Al1 Cu1 in Cmcm
functional: r2SCAN
formation energy: -0.2 eV/atom
measured: Al1 Cu1 (C2/m): formation enthalpy = -9.8 kcal/mol (298 K)

Cl4 Cu1 Mn1 in I-4
functional: r2SCAN
density: 2.64 g/cm³
energy above competing phases: 64 meV/atom
cohesive energy: 3.17 eV/atom

Ba1 Gd2 O5 Pt1 in P4/mbm
functional: r2SCAN
magnetic moment: 0.0 μB/atom

Cl6 Cu1 Li1 Pd2 in P-1
functional: r²SCAN+rVV10
formation energy: -0.9 eV/atom